First-principles data

underdense amorphous InGaZnO4 of density 5.24 g/cm³, O atom (neighbours Zn at 1.83 Å (which has 3 O), Zn at 1.86 Å (4 O), Zn at 1.91 Å (4 O); 2.89 Å from the defect) at an O vacancy (charge +2; the missing O was bonded to 1 In, 1 Ga and 1 Zn; nearest metals Zn at 2.2 Å, Ga at 3.0 Å, Zn at 3.4 Å, In at 3.4 Å and Zn at 3.4 Å), spectral broadening 1 eV, measured ZnO peak used as the energy calibration standard
functional: LAK with a full core hole on r²SCAN geometries
remark: such values missed their lab check; a learned potential made the glass; the structure isn't a minimum in HSE06; includes a lasting rearrangement of the glass
onset of the O K-edge absorption (where the cross-section reaches 0.25 Mb): 531.30 eV
centroid of the O K-edge absorption (over 528 to 548 eV): 538.58 eV
peak energy of the O K-edge absorption (1st of 3 peaks): 532.9 eV
peak energy of the O K-edge absorption (2nd of 3 peaks): 535.0 eV
peak energy of the O K-edge absorption (3rd of 3 peaks): 543.2 eV

amorphous Ga-Zn oxide (Ga:Zn = 1:5), O atom (neighbours Zn at 1.96 Å (which has 4 O), Zn at 1.97 Å (4 O), Zn at 2.04 Å (4 O), Zn at 2.05 Å (4 O)), defect-free, quenched sample 6, 1 eV broadening, energy scale calibrated to ZnO's measured peak
functional: r²SCAN with half a core hole
remark: such values missed their lab check; a learned potential made the glass
onset of the O K-edge absorption (where the cross-section reaches 0.25 Mb): 531.93 eV
centroid of the O K-edge absorption (over 528 to 548 eV): 538.65 eV
peak energy of the O K-edge absorption (1st of 3 peaks): 535.2 eV
peak energy of the O K-edge absorption (2nd of 3 peaks): 541.4 eV
peak energy of the O K-edge absorption (3rd of 3 peaks): 543.7 eV

amorphous phase of In-Ga-Zn-O with 1:2:1 cation stoichiometry, O atom (neighbours Ga at 1.94 Å (which has 5 O), Zn at 2.09 Å (4 O), In at 2.23 Å (6 O), In at 2.38 Å (6 O)), pristine, quenched model 7, 1 eV broadening, energies calibrated against the measured ZnO peak
functional: r²SCAN with a full core hole
remark: such values missed their lab check; a learned potential made the glass
onset of the O K-edge absorption (where the cross-section reaches 0.25 Mb): 531.73 eV
centroid of the O K-edge absorption (over 528 to 548 eV): 538.52 eV
peak energy of the O K-edge absorption (1st of 3 peaks): 533.6 eV
peak energy of the O K-edge absorption (2nd of 3 peaks): 537.9 eV
peak energy of the O K-edge absorption (3rd of 3 peaks): 540.2 eV

amorphous Ga2O3, O atom (of a hydroxyl; neighbours Ga at 1.83 Å (which has 4 O), Ga at 1.94 Å (4 O); H at 1.006 Å; 1.01 Å from the defect) at interstitial H (charge +1; as a hydroxyl; nearest metals Ga at 2.3 Å, Ga at 2.4 Å, Ga at 2.4 Å, Ga at 2.5 Å and Ga at 2.9 Å), 1 eV broadening, energy scale calibrated to ZnO's measured peak
functional: LAK with a full core hole on r²SCAN geometries
remark: such values missed their lab check; a learned potential made the glass
onset of the O K-edge absorption (where the cross-section reaches 0.25 Mb): 534.14 eV
centroid of the O K-edge absorption (over 528 to 548 eV): 540.02 eV
peak energy of the O K-edge absorption (the only peak): 539.9 eV

amorphous phase of In-Ga-Zn-O with 1:3:6 cation stoichiometry, O atom (neighbours Ga at 1.83 Å (which has 4 O), Ga at 1.83 Å (4 O), Zn at 1.95 Å (4 O)), pristine, quenched model 5, 1 eV broadening, energies calibrated against the measured ZnO peak
functional: LAK with a full core hole on r²SCAN geometries
remark: such values missed their lab check; a learned potential made the glass
onset of the O K-edge absorption (where the cross-section reaches 0.25 Mb): 532.66 eV
centroid of the O K-edge absorption (over 528 to 548 eV): 538.88 eV
peak energy of the O K-edge absorption (1st of 2 peaks): 537.1 eV
peak energy of the O K-edge absorption (2nd of 2 peaks): 544.9 eV

amorphous phase of In-Ga-Zn-O with 1:4:1 cation stoichiometry, O atom (neighbours Ga at 1.86 Å (which has 4 O), Ga at 1.88 Å (4 O), Ga at 1.92 Å (4 O)), pristine, quenched model 2, 1 eV broadening, energies calibrated against the measured ZnO peak
functional: r²SCAN with half a core hole
remark: such values missed their lab check; a learned potential made the glass
onset of the O K-edge absorption (where the cross-section reaches 0.25 Mb): 533.22 eV
centroid of the O K-edge absorption (over 528 to 548 eV): 539.40 eV
peak energy of the O K-edge absorption (1st of 3 peaks): 535.4 eV
peak energy of the O K-edge absorption (2nd of 3 peaks): 538.4 eV
peak energy of the O K-edge absorption (3rd of 3 peaks): 541.8 eV

amorphous oxide of Ga and Zn in the atomic ratio 1:1, O atom (neighbours Zn at 1.90 Å (which has 4 O), Zn at 1.91 Å (4 O), Zn at 1.93 Å (4 O)), pristine, quenched model 6, 1 eV broadening, energies calibrated against the measured ZnO peak
functional: r²SCAN with a full core hole
remark: such values missed their lab check; a learned potential made the glass
onset of the O K-edge absorption (where the cross-section reaches 0.25 Mb): 531.69 eV
centroid of the O K-edge absorption (over 528 to 548 eV): 538.57 eV
peak energy of the O K-edge absorption (1st of 5 peaks): 533.7 eV
peak energy of the O K-edge absorption (2nd of 5 peaks): 537.0 eV
peak energy of the O K-edge absorption (3rd of 5 peaks): 539.9 eV
peak energy of the O K-edge absorption (4th of 5 peaks): 542.9 eV

amorphous phase of In-Ga-Zn-O with 1:1:2 cation stoichiometry, O atom (neighbours Zn at 1.88 Å (which has 4 O), Zn at 1.98 Å (4 O), Zn at 2.01 Å (4 O), In at 2.27 Å (5 O)), pristine, quenched model 7, 1 eV broadening, energies calibrated against the measured ZnO peak
functional: r²SCAN with a full core hole
remark: such values missed their lab check; a learned potential made the glass
onset of the O K-edge absorption (where the cross-section reaches 0.25 Mb): 531.67 eV
centroid of the O K-edge absorption (over 528 to 548 eV): 538.84 eV
peak energy of the O K-edge absorption (1st of 5 peaks): 533.3 eV
peak energy of the O K-edge absorption (2nd of 5 peaks): 535.6 eV
peak energy of the O K-edge absorption (3rd of 5 peaks): 538.5 eV
peak energy of the O K-edge absorption (4th of 5 peaks): 542.9 eV

amorphous phase of In-Ga-Zn-O with 2:1:3 cation stoichiometry, O atom (neighbours Zn at 1.95 Å (which has 4 O), Zn at 1.99 Å (4 O), Zn at 2.08 Å (4 O), In at 2.27 Å (6 O)), pristine, quenched model 1, 1 eV broadening, energies calibrated against the measured ZnO peak
functional: LAK with a full core hole on r²SCAN geometries
remark: such values missed their lab check; a learned potential made the glass
onset of the O K-edge absorption (where the cross-section reaches 0.25 Mb): 531.61 eV
centroid of the O K-edge absorption (over 528 to 548 eV): 538.35 eV
peak energy of the O K-edge absorption (1st of 3 peaks): 533.2 eV
peak energy of the O K-edge absorption (2nd of 3 peaks): 534.9 eV
peak energy of the O K-edge absorption (3rd of 3 peaks): 539.9 eV

amorphous oxide of In and Ga in the atomic ratio 2:1, O atom (neighbours Ga at 1.93 Å (which has 6 O), Ga at 2.02 Å (5 O), In at 2.22 Å (6 O), In at 2.23 Å (6 O); 3.0 Å from the defect) at an O vacancy (charge +2; the missing O was bonded to 2 In and 1 Ga; nearest metals Ga at 2.0 Å, In at 2.2 Å, In at 2.6 Å, In at 3.0 Å and Ga at 3.4 Å), spectral broadening 1 eV, measured ZnO peak used as the energy calibration standard
functional: r²SCAN with half a core hole
remark: such values missed their lab check; a learned potential made the glass
onset of the O K-edge absorption (where the cross-section reaches 0.25 Mb): 531.80 eV
centroid of the O K-edge absorption (over 528 to 548 eV): 539.07 eV
peak energy of the O K-edge absorption (1st of 3 peaks): 533.2 eV
peak energy of the O K-edge absorption (2nd of 3 peaks): 534.8 eV
peak energy of the O K-edge absorption (3rd of 3 peaks): 540.5 eV

amorphous oxide of In and Zn in the atomic ratio 1:1, O atom (neighbours Zn at 1.95 Å (which has 4 O), In at 2.07 Å (5 O), In at 2.13 Å (5 O); 3.56 Å from the defect) at an O vacancy (charge 0; the missing O was bonded to 1 In and 3 Zn; nearest metals In at 1.5 Å, Zn at 1.9 Å, Zn at 2.2 Å, Zn at 2.9 Å and Zn at 3.3 Å), spectral broadening 1 eV, measured ZnO peak used as the energy calibration standard
functional: LAK with a full core hole on r²SCAN geometries
remark: such values missed their lab check; a learned potential made the glass
onset of the O K-edge absorption (where the cross-section reaches 0.25 Mb): 531.00 eV
centroid of the O K-edge absorption (over 528 to 548 eV): 538.44 eV
peak energy of the O K-edge absorption (1st of 3 peaks): 533.0 eV
peak energy of the O K-edge absorption (2nd of 3 peaks): 536.8 eV
peak energy of the O K-edge absorption (3rd of 3 peaks): 546.7 eV

amorphous phase of In-Ga-Zn-O with 2:2:1 cation stoichiometry, O atom (neighbours Ga at 1.95 Å (which has 5 O), Ga at 2.05 Å (5 O), In at 2.19 Å (5 O), In at 2.29 Å (6 O)), pristine, quenched model 7, 1 eV broadening, energies calibrated against the measured ZnO peak
functional: LAK with a full core hole on r²SCAN geometries
remark: such values missed their lab check; a learned potential made the glass
onset of the O K-edge absorption (where the cross-section reaches 0.25 Mb): 532.16 eV
centroid of the O K-edge absorption (over 528 to 548 eV): 538.64 eV
peak energy of the O K-edge absorption (1st of 3 peaks): 534.7 eV
peak energy of the O K-edge absorption (2nd of 3 peaks): 537.9 eV
peak energy of the O K-edge absorption (3rd of 3 peaks): 542.2 eV